Relaxed structures from a DFT study of SiH3CH3 adsorbed on Si-terminated tetragonal MoSi2(112) precovered with 6.5 Br per nm²

They can include metastable forms and reference structures, such as a clean host or a free molecule. Learned potentials proposed many of the starting structures, and made any amorphous part.

A slab (Br8CH6Mo24Si61), relaxed in rev-vdW-DF2 with the first 48 atoms held:
100
Lattice="12.8556 0 0 -3.222 9.6417 0 0 0 27.5" pbc="T T F"
Si 3.178 3.18 6
Si 9.606 3.18 6
Si -0.039 6.394 6
Si 6.389 6.394 6
Si 3.172 9.608 6
Si 9.6 9.608 6
Si 5.609 2.397 6.673
Si 12.036 2.397 6.673
Si 2.392 5.611 6.673
Si 8.82 5.611 6.673
Si -0.825 8.825 6.673
Si 5.603 8.825 6.673
Mo 1.581 1.583 7.321
Mo 8.009 1.583 7.321
Mo 4.793 4.797 7.321
Mo 11.22 4.797 7.321
Mo 1.576 8.011 7.321
Mo 8.004 8.011 7.321
Si 3.982 0.769 7.968
Si 10.41 0.769 7.968
Si 0.765 3.983 7.968
Si 7.193 3.983 7.968
Si 3.977 7.197 7.968
Si 10.404 7.197 7.968
Si 3.196 3.199 8.641
Si 9.624 3.199 8.641
Si -0.02 6.413 8.641
Si 6.407 6.413 8.641
Si 3.191 9.627 8.641
Si 9.619 9.627 8.641
Mo 5.597 2.385 9.289
Mo 12.024 2.385 9.289
Mo 2.38 5.599 9.289
Mo 8.808 5.599 9.289
Mo -0.836 8.813 9.289
Mo 5.591 8.813 9.289
Si 1.57 1.571 9.937
Si 7.997 1.571 9.937
Si 4.781 4.785 9.937
Si 11.209 4.785 9.937
Si 1.564 7.999 9.937
Si 7.992 7.999 9.937
Si 4 0.787 10.609
Si 10.428 0.787 10.609
Si 0.784 4.001 10.609
Si 7.212 4.001 10.609
Si 3.995 7.215 10.609
Si 10.423 7.215 10.609
Mo 3.207 3.196 11.243
Mo 9.608 3.198 11.243
Mo -0.036 6.407 11.255
Mo 6.409 6.393 11.282
Mo 3.202 9.632 11.253
Mo 9.616 9.608 11.27
Si 2.417 5.607 11.848
Si 5.611 2.4 11.868
Si 12.002 2.399 11.892
Si 8.752 5.661 11.882
Si -0.833 8.819 11.864
Si 5.624 8.834 11.878
Si 8.038 1.622 12.6
Si -1.473 4.741 12.579
Si 1.597 1.57 12.738
Si 4.794 4.778 12.721
Si 1.578 7.999 12.746
Si 8.027 8.019 12.787
Mo 4.011 0.776 13.103
Mo 0.848 4.001 13.12
Mo 3.978 7.223 13.096
Mo 10.432 0.802 13.183
Mo -2.375 7.251 13.225
Mo 7.219 3.934 13.26
Si 3.213 3.146 13.828
Si 0.044 6.343 13.838
Si 6.266 6.637 13.842
Si 3.185 9.583 13.818
Si 9.644 9.573 13.846
Si 9.544 4.86 13.981
Si -0.464 2.243 14.468
Si 5.628 2.257 14.483
Si 9.288 2.602 14.542
Si 2.528 5.598 14.459
Si -0.516 8.746 14.459
Si 5.519 8.956 14.525
Br 6.686 5.202 15.63
Br 9.957 6.381 15.758
Br 5.348 2.165 16.733
Br -0.184 2.466 16.697
Br 2.54 5.606 16.72
Br -0.482 8.771 16.718
Br 9.002 2.609 16.786
Br 5.366 8.611 16.766
H 8.745 8.96 16.927
Si 8.677 8.928 18.423
H 7.348 6.821 18.589
H 9.088 6.487 18.77
H 10.859 0.257 18.872
C 8.284 7.192 19.03
H -2.855 9.372 18.958
H 8.173 7.182 20.124

A slab (Br8CH6Mo24Si61), relaxed in rev-vdW-DF2 with the first 48 atoms held:
100
Lattice="12.8556 0 0 -3.222 9.6417 0 0 0 27.5" pbc="T T F"
Si 3.178 3.18 6
Si 9.606 3.18 6
Si -0.039 6.394 6
Si 6.389 6.394 6
Si 3.172 9.608 6
Si 9.6 9.608 6
Si 5.609 2.397 6.673
Si 12.036 2.397 6.673
Si 2.392 5.611 6.673
Si 8.82 5.611 6.673
Si -0.825 8.825 6.673
Si 5.603 8.825 6.673
Mo 1.581 1.583 7.321
Mo 8.009 1.583 7.321
Mo 4.793 4.797 7.321
Mo 11.22 4.797 7.321
Mo 1.576 8.011 7.321
Mo 8.004 8.011 7.321
Si 3.982 0.769 7.968
Si 10.41 0.769 7.968
Si 0.765 3.983 7.968
Si 7.193 3.983 7.968
Si 3.977 7.197 7.968
Si 10.404 7.197 7.968
Si 3.196 3.199 8.641
Si 9.624 3.199 8.641
Si -0.02 6.413 8.641
Si 6.407 6.413 8.641
Si 3.191 9.627 8.641
Si 9.619 9.627 8.641
Mo 5.597 2.385 9.289
Mo 12.024 2.385 9.289
Mo 2.38 5.599 9.289
Mo 8.808 5.599 9.289
Mo -0.836 8.813 9.289
Mo 5.591 8.813 9.289
Si 1.57 1.571 9.937
Si 7.997 1.571 9.937
Si 4.781 4.785 9.937
Si 11.209 4.785 9.937
Si 1.564 7.999 9.937
Si 7.992 7.999 9.937
Si 4 0.787 10.609
Si 10.428 0.787 10.609
Si 0.784 4.001 10.609
Si 7.212 4.001 10.609
Si 3.995 7.215 10.609
Si 10.423 7.215 10.609
Mo 3.18 3.199 11.243
Mo 9.635 3.197 11.243
Mo -0.018 6.393 11.281
Mo 6.391 6.407 11.256
Mo 3.188 9.608 11.268
Mo 9.63 9.632 11.253
Si 8.844 5.607 11.849
Si 5.575 2.4 11.892
Si 12.039 2.4 11.867
Si 2.325 5.66 11.883
Si -0.803 8.834 11.878
Si 5.594 8.819 11.863
Si 1.61 1.622 12.601
Si 4.952 4.741 12.581
Si 8.025 1.57 12.737
Si 11.222 4.778 12.721
Si 8.006 7.999 12.747
Si 1.598 8.018 12.787
Mo 10.439 0.777 13.102
Mo 7.275 4.001 13.12
Mo 10.406 7.223 13.097
Mo 4.005 0.802 13.182
Mo 4.052 7.252 13.227
Mo 0.791 3.935 13.26
Si 9.641 3.145 13.828
Si 6.471 6.342 13.838
Si -0.162 6.634 13.842
Si 3.215 9.574 13.842
Si 9.613 9.583 13.818
Si 3.114 4.867 13.989
Si 5.969 2.241 14.472
Si 12.058 2.257 14.482
Si 2.863 2.605 14.54
Si 8.956 5.598 14.459
Si 5.915 8.743 14.453
Si -0.906 8.954 14.524
Br 0.255 5.202 15.631
Br 3.519 6.391 15.766
Br 11.778 2.164 16.732
Br 6.245 2.435 16.707
Br 8.968 5.606 16.72
Br 5.961 8.774 16.713
Br 2.576 2.606 16.784
Br -1.038 8.606 16.762
H 2.383 8.917 17.116
Si 2.106 8.843 18.585
H 4.342 0.265 18.934
H 1.492 7.506 18.863
H 7.402 0.359 19.341
H 4.385 8.233 19.398
C 3.678 9.054 19.588
H 3.448 9.06 20.664

A slab (Br8CH6Mo24Si61), relaxed in rev-vdW-DF2 with the first 48 atoms held:
100
Lattice="12.8556 0 0 -3.222 9.6417 0 0 0 27.5" pbc="T T F"
Si 3.178 3.18 6
Si 9.606 3.18 6
Si -0.039 6.394 6
Si 6.389 6.394 6
Si 3.172 9.608 6
Si 9.6 9.608 6
Si 5.609 2.397 6.673
Si 12.036 2.397 6.673
Si 2.392 5.611 6.673
Si 8.82 5.611 6.673
Si -0.825 8.825 6.673
Si 5.603 8.825 6.673
Mo 1.581 1.583 7.321
Mo 8.009 1.583 7.321
Mo 4.793 4.797 7.321
Mo 11.22 4.797 7.321
Mo 1.576 8.011 7.321
Mo 8.004 8.011 7.321
Si 3.982 0.769 7.968
Si 10.41 0.769 7.968
Si 0.765 3.983 7.968
Si 7.193 3.983 7.968
Si 3.977 7.197 7.968
Si 10.404 7.197 7.968
Si 3.196 3.199 8.641
Si 9.624 3.199 8.641
Si -0.02 6.413 8.641
Si 6.407 6.413 8.641
Si 3.191 9.627 8.641
Si 9.619 9.627 8.641
Mo 5.597 2.385 9.289
Mo 12.024 2.385 9.289
Mo 2.38 5.599 9.289
Mo 8.808 5.599 9.289
Mo -0.836 8.813 9.289
Mo 5.591 8.813 9.289
Si 1.57 1.571 9.937
Si 7.997 1.571 9.937
Si 4.781 4.785 9.937
Si 11.209 4.785 9.937
Si 1.564 7.999 9.937
Si 7.992 7.999 9.937
Si 4 0.787 10.609
Si 10.428 0.787 10.609
Si 0.784 4.001 10.609
Si 7.212 4.001 10.609
Si 3.995 7.215 10.609
Si 10.423 7.215 10.609
Mo 3.207 3.197 11.243
Mo 9.608 3.198 11.243
Mo -0.036 6.407 11.256
Mo 6.409 6.393 11.282
Mo 3.202 9.633 11.252
Mo 9.616 9.608 11.268
Si 2.417 5.606 11.849
Si 5.611 2.401 11.867
Si 12.002 2.399 11.892
Si 8.753 5.66 11.883
Si -0.833 8.819 11.864
Si 5.625 8.834 11.878
Si 8.038 1.622 12.601
Si -1.474 4.741 12.58
Si 1.597 1.57 12.737
Si 4.794 4.779 12.722
Si 1.577 8 12.746
Si 8.027 8.017 12.787
Mo 4.011 0.777 13.102
Mo 0.848 4.001 13.12
Mo 3.977 7.223 13.096
Mo 10.432 0.801 13.182
Mo -2.375 7.251 13.226
Mo 7.22 3.935 13.26
Si 3.213 3.146 13.828
Si 0.044 6.343 13.838
Si 6.265 6.639 13.844
Si 3.183 9.584 13.816
Si 9.644 9.572 13.842
Si 9.543 4.867 13.986
Si -0.457 2.238 14.47
Si 5.629 2.259 14.483
Si 9.293 2.606 14.539
Si 2.527 5.599 14.46
Si -0.515 8.747 14.458
Si 5.515 8.96 14.523
Br 6.688 5.207 15.631
Br 9.964 6.381 15.765
Br 5.354 2.166 16.733
Br -0.169 2.423 16.703
Br 2.535 5.603 16.72
Br -0.481 8.779 16.715
Br 9.011 2.616 16.786
Br 5.34 8.61 16.762
H 8.68 8.96 17.033
H 7.878 7.254 18.546
Si 8.611 8.556 18.471
H 10.007 8.322 18.952
H 9.982 0.439 19.158
C 10.998 0.227 19.52
H 11.57 1.165 19.492
H 7.708 9.54 20.567

A slab (Br8CH6Mo24Si61), relaxed in rev-vdW-DF2 with the first 48 atoms held:
100
Lattice="12.8556 0 0 -3.222 9.6417 0 0 0 27.5" pbc="T T F"
Si 3.178 3.18 6
Si 9.606 3.18 6
Si -0.039 6.394 6
Si 6.389 6.394 6
Si 3.172 9.608 6
Si 9.6 9.608 6
Si 5.609 2.397 6.673
Si 12.036 2.397 6.673
Si 2.392 5.611 6.673
Si 8.82 5.611 6.673
Si -0.825 8.825 6.673
Si 5.603 8.825 6.673
Mo 1.581 1.583 7.321
Mo 8.009 1.583 7.321
Mo 4.793 4.797 7.321
Mo 11.22 4.797 7.321
Mo 1.576 8.011 7.321
Mo 8.004 8.011 7.321
Si 3.982 0.769 7.968
Si 10.41 0.769 7.968
Si 0.765 3.983 7.968
Si 7.193 3.983 7.968
Si 3.977 7.197 7.968
Si 10.404 7.197 7.968
Si 3.196 3.199 8.641
Si 9.624 3.199 8.641
Si -0.02 6.413 8.641
Si 6.407 6.413 8.641
Si 3.191 9.627 8.641
Si 9.619 9.627 8.641
Mo 5.597 2.385 9.289
Mo 12.024 2.385 9.289
Mo 2.38 5.599 9.289
Mo 8.808 5.599 9.289
Mo -0.836 8.813 9.289
Mo 5.591 8.813 9.289
Si 1.57 1.571 9.937
Si 7.997 1.571 9.937
Si 4.781 4.785 9.937
Si 11.209 4.785 9.937
Si 1.564 7.999 9.937
Si 7.992 7.999 9.937
Si 4 0.787 10.609
Si 10.428 0.787 10.609
Si 0.784 4.001 10.609
Si 7.212 4.001 10.609
Si 3.995 7.215 10.609
Si 10.423 7.215 10.609
Mo 3.206 3.197 11.244
Mo 9.608 3.2 11.243
Mo -0.036 6.407 11.258
Mo 6.409 6.393 11.279
Mo 3.203 9.632 11.255
Mo 9.617 9.608 11.261
Si 5.611 2.4 11.868
Si 12.005 2.4 11.894
Si 2.416 5.606 11.851
Si 8.752 5.66 11.88
Si -0.832 8.819 11.863
Si 5.625 8.833 11.877
Si 8.039 1.623 12.603
Si -1.476 4.742 12.584
Si 1.598 1.57 12.734
Si 4.792 4.777 12.722
Si 1.579 8 12.75
Si 8.022 8.017 12.784
Mo 4.011 0.776 13.104
Mo 0.847 4 13.127
Mo 3.98 7.222 13.099
Mo 10.436 0.803 13.177
Mo -2.378 7.254 13.222
Mo 7.218 3.936 13.259
Si 3.213 3.144 13.83
Si 0.041 6.344 13.842
Si 6.267 6.624 13.84
Si 3.19 9.582 13.824
Si 9.643 9.576 13.823
Si 9.536 4.874 13.987
Si -0.449 2.234 14.485
Si 5.633 2.254 14.483
Si 9.297 2.61 14.538
Si 2.529 5.598 14.462
Si -0.526 8.75 14.458
Si 5.543 8.949 14.521
Br 6.679 5.195 15.631
Br 9.929 6.417 15.759
Br -0.206 2.245 16.731
Br 5.351 2.161 16.733
Br 2.546 5.607 16.722
Br -0.524 8.793 16.721
Br 8.998 2.633 16.781
Br 5.527 8.62 16.765
H 8.717 8.574 17.738
H 9.339 5.718 18.761
H 6.987 6.27 18.777
C 8.739 8.438 18.829
H 9.742 8.715 19.185
Si 8.326 6.671 19.31
H 8.015 9.142 19.265
H 8.303 6.517 20.795
